Computed values

DFT-r2SCAN run on rock-salt TaC (Fm-3m), dilute Cu solute finished: Cu solution enthalpy = 2.40 eV, E_sol(Cu) at the solubility limit = 2.40 eV, change in supercell volume due to one Cu atom = -0.2 Å³, ΔH_sol(saturation) − ΔH_sol(elemental reference) = 0.00 eV
DFT-r2SCAN run on Hf₁₄Os₂₀Ga₁₁ intermetallic (I4/m, no. 87), Cu as a dilute alloying solute finished: Cu solution enthalpy = 1.14 eV, E_sol(Cu) at the solubility limit = 1.14 eV, change in supercell volume due to one Cu atom = 1.1 Å³, ΔH_sol(saturation) − ΔH_sol(elemental reference) = 0.00 eV
DFT-r2SCAN run on CoFe5N6 (C2), dilute Cu solute finished: Cu solution enthalpy = 0.82 eV, E_sol(Cu) at the solubility limit = 0.82 eV, change in supercell volume due to one Cu atom = -1.2 Å³, ΔH_sol(saturation) − ΔH_sol(elemental reference) = 0.00 eV
DFT-r2SCAN run on manganese cobalt arsenide (Mn₂Co₃As) (P3̄m1, no. 164), Cu as a dilute alloying solute finished: Cu solution enthalpy = 0.59 eV, E_sol(Cu) at the solubility limit = 0.59 eV, change in supercell volume due to one Cu atom = 6.7 Å³, ΔH_sol(saturation) − ΔH_sol(elemental reference) = 0.00 eV
DFT-r2SCAN run on VFe3B4 (Pmmn), dilute Cu solute finished: Cu solution enthalpy = 1.21 eV, E_sol(Cu) at the solubility limit = 1.21 eV, change in supercell volume due to one Cu atom = 0.7 Å³
DFT-r2SCAN run on vanadium carbide (V₂C) (P3̄m1, no. 164), Cu as a dilute alloying solute finished: Cu solution enthalpy = 2.37 eV, E_sol(Cu) at the solubility limit = 2.37 eV, change in supercell volume due to one Cu atom = -0.1 Å³, ΔH_sol(saturation) − ΔH_sol(elemental reference) = 0.00 eV
DFT-r2SCAN run on zirconium tantalum carbide (ZrTa₂C₂) (R3̄m, no. 166), Cu as a dilute alloying solute finished: Cu solution enthalpy = 3.05 eV, E_sol(Cu) at the solubility limit = 3.13 eV, change in supercell volume due to one Cu atom = 9.6 Å³, ΔH_sol(saturation) − ΔH_sol(elemental reference) = 0.08 eV
DFT-r2SCAN run on iron cobalt germanide (Fe₂CoGe) (F4̄3m, no. 216), Cu as a dilute alloying solute finished: Cu solution enthalpy = 0.02 eV, E_sol(Cu) at the solubility limit = 0.02 eV, change in supercell volume due to one Cu atom = 1.9 Å³, ΔH_sol(saturation) − ΔH_sol(elemental reference) = 0.00 eV
DFT-r2SCAN run on Zr2AlN (P63/mmc), dilute Cu solute finished: Cu solution enthalpy = 0.70 eV, E_sol(Cu) at the solubility limit = 1.17 eV, change in supercell volume due to one Cu atom = -1.4 Å³, ΔH_sol(saturation) − ΔH_sol(elemental reference) = 0.46 eV
DFT-r2SCAN run on titanium tantalum carbide (Ti₃TaC₄) (Pm3̄m, no. 221), Cu as a dilute alloying solute finished: Cu solution enthalpy = 1.91 eV, E_sol(Cu) at the solubility limit = 1.91 eV, change in supercell volume due to one Cu atom = 8.3 Å³, ΔH_sol(saturation) − ΔH_sol(elemental reference) = 0.00 eV
DFT-r2SCAN run on zirconium tungsten carbide (Zr₃WC₄) (P6₃/mmc, no. 194), Cu as a dilute alloying solute finished: Cu solution enthalpy = 2.61 eV, E_sol(Cu) at the solubility limit = 2.61 eV, change in supercell volume due to one Cu atom = 10.8 Å³, ΔH_sol(saturation) − ΔH_sol(elemental reference) = 0.00 eV
DFT-r2SCAN run on B₂CTiV (R3̄m, no. 166), Cu as a dilute alloying solute finished: Cu solution enthalpy = 2.68 eV, E_sol(Cu) at the solubility limit = 2.68 eV, change in supercell volume due to one Cu atom = 9.2 Å³, ΔH_sol(saturation) − ΔH_sol(elemental reference) = 0.00 eV